Simulation summary

We ran r2SCAN+D3(BJ) on Nb2O5 in P-1 and found that its hole conductivity effective mass (directional harmonic mean) is 2.606 m₀. We ran GGA-PBEsol on AlKTe2 in P4_2/m (+1.5% biaxial strain in the (001) plane) and found that its hole conductivity effective mass (directional harmonic mean) is 0.871 m₀, its E_strain is 0.335 meV/atom and its avg. in-plane stress (+ = tension) is 0.177 GPa. We ran r²SCAN on Ga2Se7Si2 in C2/m (remark: doubtful: the gap is so narrow that the bands may be inverted) and found that its hole conductivity effective mass (directional harmonic mean) is 0.875 m₀. When O6S2Sn in P-3m1 is calculated with r2SCAN+D3(BJ) (remark: doubtful: two programs disagree under rev-vdW-DF2), the hole conductivity effective mass (directional harmonic mean) is 4.285 m₀. When CdCs2Se2 in Ibam is calculated with GGA-PBEsol (remark: doubtful), the hole conductivity effective mass (directional harmonic mean) is 1.395 m₀. We ran GGA-PBEsol on MgN4Sc2Sn in Pmm2 and found that its hole conductivity effective mass (directional harmonic mean) is 0.283 m₀, its G_H is 66.70 GPa, its isotropic Young's modulus in the Voigt–Reuss–Hill (VRH) scheme is 174.6 GPa, its Hill-averaged Poisson ratio is 0.309 and its polycrystalline P-wave velocity is 7.274 km/s. When COTe in R3m (+2% uniaxial strain along [11-20]) is calculated with r2SCAN+D3(BJ) (remark: doubtful), the hole conductivity effective mass (directional harmonic mean) is 1.542 m₀. We ran r²SCAN on AgLuMo2O8 in P-3m1 (at 15 GPa) and found that its hole conductivity effective mass (directional harmonic mean) is 3.183 m₀.